Computed values

With LAK on r2SCAN geometries, we obtain for an O atom (bonded to 2 In and 1 Ga; 2.69 Å from the defect) at an O vacancy holding one H (charge -1; as H on metal; the missing O was bonded to 1 In, 1 Ga and 1 Zn; nearest metals Ga at 1.4 Å, In at 1.7 Å, Zn at 2.2 Å, Zn at 3.3 Å and In at 3.5 Å) in glassy InGaZnO4 (remark: such values missed their lab check; a learned potential made the glass; metals trap two of the electrons, and in HSE06 such forms are almost never as stable as charge +1; the sign means little, as η is near 1) a quadrupole coupling C_Q of ¹⁷O of 4.41 MHz.